Calculated properties

Zr substituting for Nb (next to 12 Cr, 3 Nb and 1 W) in Nb3WCr8 in P3m1 (1 in 9) was studied in r²SCAN, where its substitution energy equals 0.1 eV.
Within HSE12s, LuScPd$_{2}$ in Immm, No. 71 is found to have a computed band gap of 0.0 eV.
Within HISS, La$_{2}$Pt$_{4}$AgGa$_{3}$ in P$\bar{4}$m2, No. 115 is found to have a density of states within about 0.4 eV of the Fermi level of 0.372 states/eV per atom.
A two-dimensional structure of SnZnTe$_{2}$ was studied in HISS, where its computed widest gap near the Fermi level equals 1.885 eV and its computed gap between filled and empty levels equals 1.885 eV.